ZnGeSb [P-3m1, trigonal] was studied in vdW-DF2, where its E_form equals 0.0 eV per atom.
Mg3WAu12 [P4/mmm] was studied in DFT (r2SCAN), where its E_form equals -0.1 eV per atom.